formula & symmetry & experiment & method & remark & result \\
\hline
AgMg2InTe4 & Pc, #7 & - & r2SCAN & - & density 4.77 g/cm³; energy above competing phases 13 meV/atom; cohesive energy 2.93 eV/atom \\
BaHo2BeO5(101) slab & P4/mbm, #127 & - & r2SCAN & - & surface energy 0.81 J/m² \\
NaLaPo2 & R-3m, #166 & - & HSE06 & - & computed band gap 1.72 eV \\
PbBiVO5 & C2/m, #12 & - & r2SCAN & - & formation energy -1.94 eV per atom \\
BaP3 & C2/m, #12 & - & r2SCAN+rVV10 & - & density 3.95 g/cm³; energy above competing phases 31 meV/atom; cohesive energy 4.03 eV/atom \\
DyNiB4 & Pbam, #55 & - & r2SCAN & 4f levels left out & computed band gap 0.00 eV \\
Al4GeAs2I2(010) slab & C2221, #20 & - & HSE06, with the vacuum from r2SCAN+rVV10 & - & ionisation energy by HSE06 4.92 eV; electron affinity by HSE06 at the most stable face 2.93 eV \\
YbAu2(011) slab & Imma, #74 & - & r2SCAN+rVV10 & - & work function 3.56 eV \\
LiCl & P63mc, #186 & LiCl (NaCl structure, Fm-3m): band gap 9.4 eV & DD-RSH-CAM & - & computed band gap 9.82 eV \\
GaAs containing 10^17.3 Mg atoms/cm³, grown at 600 °C and anion richness 0 (0 = anion-poor, 1 = anion-rich) & - & - & VASP (PBEsol with hybrid band edges) & - & log10 of the holes per cm³ 17.27; acceptor level 0.0203 eV; supersaturation -0.104 eV \\
Cd dissolved in Cu at 490°C under −0.8 GPa & - & - & our DFT code (LDA) & positive pressure is hydrostatic tension & solute-vacancy binding energy 0.255 eV; exchange barrier 0.495 eV; solute's relaxation volume 8.04 Å³; log10 of the solute's D in cm²/s -15.29 \\
GaAs–AlAs alloy (30% AlAs) doped with Mg to 10^18 cm⁻³ and grown at 800 °C at anion share 0.5 & - & - & VASP (PBEsol with hybrid band edges) & - & log10 of the holes per cm³ 17.90; log10 of the compensating charge per cm³ 15; supersaturation -0.179 eV \\